First-principles data

Within r²SCAN+D3(BJ), a sheet of V2CrS6 (C2/m, no. 12) (2 monolayers) (remark: doubtful: the cells may differ in a second way, such as a distortion that only some of them made, so their differences needn't come from the stated change) is found to have a cleavage energy of 0.4 J/m2.